{"compound": "oxygen vacancy in amorphous InGaZnO₄ (cooling rate 3 K/ps)", "system": "168-atom sample no. 8", "method": "HSE06 + transition-state theory with r2SCAN prefactors", "remark": "a learned potential made the glass; not checked against measurements; corrected for the glass's own relaxation", "effective activation energy of defect diffusion, charge state +2, 100 to 400 °C [eV]": 1.62, "log10 D_0 (cm²/s), q = +2, 100–400 °C": -1.7}
{"compound": "TiN(111) slab with NH groups filling all the positions that would continue the N sublattice", "system": "reaction N-H* + HfCl4 → N-HfCl3* + HCl, 0.93 nm² cell, gas at 10 Pa", "method": "transition-state theory on optB88-vdW//r2SCAN+rVV10", "remark": "r2SCAN+rVV10 missed its lab check on sticking probabilities", "E_a(from adsorbed state, 250 °C) in the Arrhenius rate law [eV]": 0.28, "log10 of the rate constant from the adsorbed state in s⁻¹ at 250 °C": 10.2, "log10 of the back-reaction rate constant in s⁻¹ at 250 °C": 6.5, "log10 γ (γ = reaction probability per collision) at 250 °C": 0.0}
{"compound": "the reaction HCl* + O* → OH* + Cl* on Si-terminated PtSi(011) (axes b < a < c)", "method": "r2SCAN+rVV10//rev-vdW-DF2", "remark": "not checked against measurements; the surface itself rearranges", "reaction energy with each species adsorbed separately [eV]": -2.66}
{"compound": "amorphous HfO₂ with 6.7 OH/nm²", "system": "reaction O-H* + HfCp(NMe2)3 → O-Hf(C5H5)(NMe2)2* + HNMe2 (HfCp(NMe2)3 = (cyclopentadienyl)tris(dimethylamido)hafnium) at a full inhibitor layer of pyrrole (bound by pyrrole + OH* → C4H4N* + H2O; 3.3 per nm²), less one molecule per cell,, 1.19 nm² cell", "method": "optB88-vdW//r2SCAN+rVV10", "remark": "not checked against measurements; a spectator ligand has slipped on or left its metal; one patch of a glass that a learned potential made", "adsorbed-product state energy with respect to the isolated reactants [eV]": -0.59}